First-principles data

Ga2SiN3 [P31m]; r2SCAN meta-GGA; heat of formation: -0.7 eV/atom
Fe3SnO5F3 [Pm]; r2SCAN+U; heat of formation: -2.1 eV/atom
cubic RuO<sub>4</sub>, non-spin-polarized; r2SCAN+rVV10; heat of formation: -0.7 eV/atom [lab value: RuO4 (phase not stated): formation enthalpy -241 kJ/mol (298 K)]
tetragonal SrMn<sub>2</sub>Co<sub>2</sub>Al<sub>2</sub>Sn<sub>2</sub> [P4mm, tetragonal]; r2SCAN meta-GGA; heat of formation: -0.2 eV/atom
tetragonal CuVN<sub>2</sub> [I-42d, tetragonal]; r2SCAN meta-GGA; heat of formation: -0.6 eV/atom
monoclinic CuHgSbSe<sub>3</sub> [Cc, monoclinic]; r2SCAN+rVV10; heat of formation: -0.2 eV/atom
hexagonal Ca<sub>5</sub>Cr<sub>3</sub>O<sub>13</sub> [P6<sub>3</sub>/m, hexagonal]; r2SCAN meta-GGA; heat of formation: -2.7 eV/atom
Ti2MoCr [R-3m]; r2SCAN meta-GGA; heat of formation: 0.0 eV/atom
Co2Rh [Pnma]; DFT (PBEsol); heat of formation: 0.1 eV/atom
V3PdSb3 [C2/m]; r2SCAN+rVV10; heat of formation: -0.3 eV/atom
tetragonal Na<sub>3</sub>V<sub>2</sub>Mn<sub>2</sub>H<sub>12</sub> [P-4, tetragonal]; r2SCAN+rVV10; heat of formation: -0.1 eV/atom
Bi6TcO12 [P-1]; r2SCAN meta-GGA; heat of formation: -1.3 eV/atom
cubic Mn<sub>3</sub>GaO<sub>6</sub> [Ia-3, cubic]; r2SCAN+U; heat of formation: -2.1 eV/atom
Ni2ScNbO6 [R3]; r2SCAN+U; heat of formation: -2.5 eV/atom
monoclinic Cu<sub>4</sub>Bi<sub>2</sub>O [C2/m, monoclinic]; r2SCAN+rVV10; heat of formation: -0.1 eV/atom
rhombohedral Cr<sub>2</sub>CAs [R-3m, rhombohedral]; r2SCAN meta-GGA; heat of formation: -0.1 eV/atom